DFT results

monoclinic Ge6Si5C3 in Cm, N at the C position (N_C) (next to 4 Ge), 1 in 6 / BEEF-vdW (remark: doubtful: it includes the strain energy of another functional's geometry) / ΔE_sub -0.14 eV
tetragonal Ta3B2 in P4/mbm, Se at the B position (Se_B), 1 in 12 / r²SCAN+SOC (remark: doubtful: it includes the strain energy of another functional's geometry) / ΔE_sub 2.29 eV
rhombohedral SnSb2Te4 in R-3m, I at the Te position (I_Te) (3-fold site), 1 in 16 / rVV10 / ΔE_sub -0.18 eV
hexagonal FeAl6Si2 in P-62m, Ge at the Si position (Ge_Si), 1 in 6 / vdW-DF-cx (remark: doubtful: it includes the strain energy of another functional's geometry) / ΔE_sub -0.04 eV